Computed values

crystal & symmetry & system & method & remark & result & experiment \\
\hline
LiOCN & R3m & - & hybrid DFT (HSE06) & - & calculated lowest direct bandgap 6.49 eV & - \\
tetragonal RaB$_2$S$_4$ & P4/n, #85 & - & hybrid DFT (HSE06) & - & calculated VBM–CBM gap 3.90 eV & - \\
cubic RbKCeTeO$_6$ & F-43m, #216 & - & r²SCAN+rVV10 & - & volume 14.5 Å^3/atom & - \\
cubic MoGe & P2$_1$3, #198 & - & DFT (r2SCAN) & - & magnetic moment 0.00 μ_B/atom & - \\
orthorhombic AcMo$_2$Tc$_2$Ge$_2$ & Cmmm, #65 & - & DFT (PBE) & - & calculated VBM–CBM gap 0.00 eV & - \\
Bi2HfWO8 & C2 & - & hybrid DFT (HSE06) & - & calculated VBM–CBM gap 4.13 eV & - \\
cubic Ca$_2$NiRhH$_6$ & Fm-3m, #225 & - & DFT (PBEsol) & - & magnetic moment 0.00 μ_B/atom & - \\
Ga5Te6Cl3 & Pm & - & r²SCAN+rVV10 & - & effective mass of electrons 0.44 m_e & - \\
K3TbCl6 & R3 & - & DFT (r2SCAN) & 4f moments left out & magnetic moment 0.00 μ_B/atom & - \\
LaRhGeSi & Cmcm & - & DFT (r2SCAN) & - & crystal density 7.09 g cm⁻³; decomposition energy ΔE$_d$ (compound minus competing phases) 82 meV atom⁻¹; cohesive energy 5.40 eV/atom; Fermi-level density of states 0.47 per eV per atom & - \\
rhombohedral RbNaMg$_2$F$_6$ & R3, #146 & element: Na & r²SCAN, harmonic & - & one-dimensional root-mean-square displacement of sodium at 298 K from r2SCAN 0.193 Å & - \\
cubic La$_3$BeCl$_3$ & Pm-3m, #221 & - & phonons alone in PBEsol, at 300 K & - & electronic mean free path ℓ at T = 300 K 10.5 nm & - \\
monoclinic cesium dihydrogen phosphate (CsH$_2$PO$_4$) & P2$_1$, #4 & - & DFT (r2SCAN) & - & crystal density 3.25 g cm⁻³; decomposition energy ΔE$_d$ (compound minus competing phases) -16 meV atom⁻¹; cohesive energy 4.48 eV/atom & CsH2PO4 (monoclinic, P21/m): density 3.2 g/cm³ \\
trigonal NaLiZn$_2$P$_2$ & P-3m1, #164 & - & r²SCAN+rVV10 & - & crystal density 3.49 g cm⁻³; cohesive energy 2.74 eV/atom & - \\
tetragonal sodium tetraiodoaluminate (NaAlI$_4$) & I-4, #82 & - & G0W0 with spin-orbit coupling & - & calculated VBM–CBM gap 5.90 eV & - \\
hexagonal CaAu$_2$ & P6/mmm, #191 & wavelength: 633, thickness: 10 & DFT (PBEsol) & - & minimum plasma frequency over polarization directions 5.00 eV; 633 nm reflectivity 59 %; plasmonic quality factor −ε$_1$/ε$_2$ at 633 nm 0.58; color coordinate L* 82; a* (+ red, − green) -7; CIELAB yellow-blue coordinate b* 22 & - \\
SbAsO4 & Pnma & - & DD-r²SCANH with spin-orbit coupling & - & lowest direct band-to-band transition energy minus band gap in DD-r2SCANH 0.13 eV & - \\
orthorhombic KAuTe & Pmma, #51 & - & r²SCAN+rVV10 & - & calculated lowest direct bandgap 0.91 eV & - \\
ZrNbInC & P-6m2 & - & DFT (r2SCAN) & - & magnetic moment 0.00 μ_B/atom & - \\
rhombohedral Rb$_2$AgScF$_6$ & R-3, #148 & - & r²SCAN+rVV10 & - & E$_f$ -3.22 eV/atom & - \\
Hg6TlIn4 & P4/mmm & - & DFT (r2SCAN) & - & volume 27.1 Å^3/atom & - \\
orthorhombic NaLi$_4$CuN$_2$ & Imm2, #44 & - & DFT (r2SCAN) & - & calculated lowest direct bandgap 1.26 eV & - \\
orthorhombic titanium monoboride (TiB) & Pnma, #62 & - & DFT (PBEsol) & - & phonon contribution to the resistivity at T = 300 K along the best-conducting axis 9.28 micro-ohm cm; resistivity anisotropy ρ$_{max}$/ρ$_{min}$ 2.53; phonon-limited electrical resistivity at 77 K from the Ziman formula 0.70 micro-ohm cm; temperature coefficient of the phonon-limited resistivity at 300 K 0.47 % per K; electron momentum relaxation time at 300 K (Drude model) 16.9 fs; plasma frequency (PBEsol) 4.37 eV & - \\
hexagonal In$_4$NbMoS$_4$ & P-6m2, #187 & - & vdW-DF3-opt2 & - & magnetic moment 0.00 μ_B/atom & - \\